{"compound": "BiFeO3", "space_group": "R3c", "system": "+1% biaxial strain in the (0001) plane, other dimensions held", "method": "PET-OMat-S (machine-learned potential)", "remark": "not the ground state", "energy relative to the unstrained structure [meV per atom]": 2.502, "average in-plane stress (tensile positive) [GPa]": 3.049}
{"compound": "Co-Pd-Cu compound CoPdCu", "space_group": "#164", "system": "-0.75% biaxial strain parallel to (0001)", "method": "EAM (force field)", "volume [Å^3/atom]": 12.7}
{"compound": "Fe-Co-Pt compound Fe2CoPt", "space_group": "#10", "method": "DFT-LDA", "computed VBM–CBM gap [eV]": 0.00}
{"compound": "ordered MnS0.5Se0.5", "space_group": "#166", "system": "biaxially strained by +4.5% in the (0001) plane, cell otherwise fixed", "method": "DFT (PBE)", "maximum local spin moment [μB]": 4.218, "energy relative to the unstrained structure [meV per atom]": 35.02, "average in-plane stress (tensile positive) [GPa]": 6.354}